Computed values

According to HSE06 hybrid DFT, SmSrLiS3 (space group C2/m, #12) (remark: 4f levels left out) has a calculated min. direct gap of 2.66 eV.
At the r2SCAN meta-GGA level, PtNi3Si4 (space group P21/m, #11) shows a CIE 1976 lightness of 75, a CIELAB a* (+ red, − green) of -1, a CIE 1976 b* coordinate of 2 and a C* (CIELAB color) of 3.
At the r2SCAN meta-GGA level, Y3AuC2 (space group P63/mmc) shows a N(EF) including spin-orbit coupling of 0.09 per eV per atom.
At the r2SCAN meta-GGA level, Fe5Co3 (space group C2/m) shows an avg. Bader charge (Fe) of 0.13 e and an avg. Bader charge (Co) of -0.21 e.